formula  symmetry  system  functional  remark  result
amorphous SiO<sub>2</sub> with an areal OH density of 4.1 groups/nm²  -  reaction O-SiH2(NHtBu)* + H2O → O-SiH2(OH)* + tBuNH2 (co-reactant's ligand exchange; following O-H* + SiH2(NHtBu)2 → O-SiH2(NHtBu)* + tBuNH2; the grafted Si is bonded to one O of the surface), lateral cell area of 1.45 nm²  r²SCAN+rVV10  this method missed its lab check on barriers; a higher saddle may lie on the way; one patch of a glass that a learned potential made  activation energy with respect to the adsorbed reactant 0.25 eV; E<sub>TS</sub> − E(separated reactants) -0.25 eV; overall reaction barrier, maximum energy rise from any state to a subsequent state, including product desorption 0.27 eV
gas-phase reaction [InH2Me]2 → 2 InH2Me  -  -  CCSD(T)//PBE0-D3(BJ)  not checked against measurements  Δ<sub>diss</sub>H(298 K) 99.0 kJ/mol
cyclo[CH<sub>2</sub>CH<sub>2</sub>CH<sub>2</sub>CH<sub>2</sub>CH<sub>2</sub>CH<sub>2</sub>] surface species on ruthenium (10-15)  -  -  detailed balance with unit sticking on r²SCAN+rVV10//rev-vdW-DF2  the same calculation in rev-vdW-DF2 missed its lab check on binding energies  common logarithm of the desorption rate coefficient k<sub>des</sub> in s⁻¹ at 200 °C 4.5; common logarithm of the desorption rate coefficient k<sub>des</sub> in s⁻¹ at 300 °C 6.4; common logarithm of the desorption rate coefficient k<sub>des</sub> in s⁻¹ at 400 °C 7.7
wurtzite ZnO  P6<sub>3</sub>mc, no. 186  spherical average  PBEsol (partly with r²SCAN force constants) + Boltzmann transport (3- and 4-phonon scattering)  not checked against measurements  lattice thermal conductivity at room temperature without isotope scattering 51.3 W m-1 K-1
reaction Mo((CH3)3CN)2(N(CH3)2)2* → Mo((CH3)3CN)(N(CH3)2)2* + (CH3)3CN* on Mo(110) precovered with 9.1 O per nm²  -  lateral cell area: 1.75 nm²  harmonic transition-state theory on optB88-vdW//rev-vdW-DF2  the same calculation in rev-vdW-DF2 missed its lab check on clean surfaces' barriers  log10 of the backward rate constant in site⁻¹ s⁻¹ at 300 °C and unit coverages -12.7; log10 of the reactive sticking coefficient at 300 °C, neglecting site blocking by the layer 0.0
gas-phase DEA reaction SiH<sub>2</sub>(NCO) + e⁻ → SiH(NCO)⁻ + H  -  -  ωB97M-V//ωB97X-D3(BJ)  not checked against measurements  thermodynamic threshold energy at 0 K 1.31 eV
amorphous In-Ga-Zn oxide (In:Ga:Zn = 1:2:1)  -  14 O atoms (those within 4 Å of the defect) at an O vacancy holding one H (charge +1; as H on metal; the missing O was bonded to 1 In and 2 Ga; nearest metals Ga at 1.8 Å, In at 1.9 Å, Ga at 2.2 Å, Ga at 3.6 Å and Ga at 3.7 Å)  r²SCAN  not checked against measurements; a learned potential made the glass; includes a lasting rearrangement of the glass; without the cell's charged background, about 0.2 eV higher per unit of positive charge  average defect-induced change in the initial-state O 1s binding energy of the same atoms -0.10 eV
the gas-phase dissociation SiH3(Me-amd) → SiH2(Me-amd) + H  -  Me-amd: N,N'-dimethylacetamidinato  PBE0-D3(BJ)//ωB97X-D3(BJ)  not checked against measurements  BDE at 0 K 3.67 eV